rock-salt titanium nitride, Re at the Ti position (Re_Ti), 1 in 16
functional: DFT-LDA
remark: doubtful: it includes the strain energy of another functional's geometry
substitution energy E_sub: 4.91 eV

TiTaGe [I4/mmm], Nb substituting for Ta, 1 in 10
functional: r²SCAN
substitution energy E_sub: -0.18 eV

LaAl4 [Immm], Y substituting for La, 1 in 5
functional: PET-OMAD-S (machine-learned potential)
substitution energy E_sub: 0.07 eV

In₂GaAl₃As₆ [P1], Tl at the Ga position (Tl_Ga), 1 in 4
functional: r²SCAN
substitution energy E_sub: 1.06 eV

V₂Pt₂S₃Se₅ [Cm], Cl at the S position (Cl_S) (site 2 of 3), 1 in 6
functional: r2SCAN+D3(BJ)
substitution energy E_sub: 0.00 eV

bismuth germanate [I4̄3d], Se at the Bi position (Se_Bi), 1 in 8
functional: rev-vdW-DF2
remark: doubtful: it includes the strain energy of another functional's geometry
substitution energy E_sub: 4.53 eV

Ti₃Sn [Pm3̄m], Rh at the Ti position (Rh_Ti), 1 in 24
functional: GGA-PBEsol
substitution energy E_sub: -0.34 eV

antiperovskite Ca₃SnO [Pm3̄m], C at the O position (C_O), 1 in 8
functional: MACE-MPA-0 (machine-learned potential)
substitution energy E_sub: 7.25 eV